DFT results

ferroelectric t-PbTiO3(001) (P4mm) between (001)-oriented platinum plates with no voltage across them, 17 cation layers with TiO2 termination, fcc Pt coherently strained to the film in-plane, ideal abrupt interfaces, single domain, full Al substitution of the outermost cation plane at the top interface, polarization pointing to the top interface, plane 1 at the bottom interface
functional: r²SCAN+rVV10
remark: not checked against measurements
DOS at the Fermi level in cation layer 1: 0.053 per eV per cation
DOS at the Fermi level in cation layer 2: 0.0034 per eV per cation
DOS at the Fermi level in cation layer 3: 0.0016 per eV per cation
DOS at the Fermi level in cation layer 4: 8.2e-05 per eV per cation
DOS at the Fermi level in cation layer 5: 5.2e-05 per eV per cation
DOS at the Fermi level in cation layer 6: 3.2e-06 per eV per cation

Re(0001)/w-Zn0.67Mg0.33O(0001)/Re(0001) junction in short circuit, 8 cation planes, zigzag-ordered minority cations, hcp Re matched to film, monodomain, layers counted from the P-tail interface
functional: r²SCAN+rVV10
remark: not checked against measurements; an interface reacted
DOS at the Fermi level in cation layer 1: 0.028 per eV per cation
DOS at the Fermi level in cation layer 2: 0.0036 per eV per cation
DOS at the Fermi level in cation layer 3: 0.0012 per eV per cation
DOS at the Fermi level in cation layer 4: 0.00042 per eV per cation
DOS at the Fermi level in cation layer 5: 0.00028 per eV per cation
DOS at the Fermi level in cation layer 6: 0.00095 per eV per cation

ferroelectric t-KNbO3(001) (P4mm) between (001)-oriented iron plates with no voltage across them, N = 17 cation planes, KO termination, bcc Fe electrodes strained into registry with the film, abrupt monodomain model, counting from the interface the polarization points away from
functional: r²SCAN+rVV10
remark: not checked against measurements
DOS at the Fermi level in cation layer 1: 0.0090 per eV per cation
DOS at the Fermi level in cation layer 2: 0.0023 per eV per cation
DOS at the Fermi level in cation layer 3: 6.6e-05 per eV per cation
DOS at the Fermi level in cation layer 4: 0.00027 per eV per cation
DOS at the Fermi level in cation layer 5: 6.3e-06 per eV per cation
DOS at the Fermi level in cation layer 6: 0.00056 per eV per cation

wurtzite Zn0.67Mg0.33O(0001) capacitor with W-terminated WN(0001) electrodes under short-circuit boundary conditions, 8 cation planes thick, ordered alloy with zigzag chains of the rarer cation, NiAs-type WN strained to fit the film, single domain, planes counted from the interface that the polarization points away from
functional: r²SCAN+rVV10
remark: not checked against measurements; an interface reacted
DOS at the Fermi level in cation layer 1: 0.032 per eV per cation
DOS at the Fermi level in cation layer 2: 0.011 per eV per cation
DOS at the Fermi level in cation layer 3: 0.0079 per eV per cation
DOS at the Fermi level in cation layer 4: 0.0050 per eV per cation
DOS at the Fermi level in cation layer 5: 0.0050 per eV per cation
DOS at the Fermi level in cation layer 6: 0.0084 per eV per cation